First-principles data

Calculations on P21/c ZrO2 with 12.5% of the cations replaced by Dy, charge-balanced by O vacancies at 3.12% site concentration (σ = 0, single SQS configuration, Zr28Dy4O62) with r2SCAN+rVV10 yield a mean Born effective charge of Dy of 3.96 e, a mean Born effective charge of Zr of 5.23 e and a mean Born effective charge of O of -2.62 e.
With r2SCAN+rVV10, we obtain for Dy-doped polar orthorhombic HfO2 (Pca2₁) with Dy on 12.5% of cation sites and charge-compensating vacancies on 3.12% of O sites (σ = 0, single SQS configuration, Hf28Dy4O62) a mean Born effective charge of Dy of 3.95 e, a mean Born effective charge of Hf of 5.14 e and a mean Born effective charge of O of -2.58 e.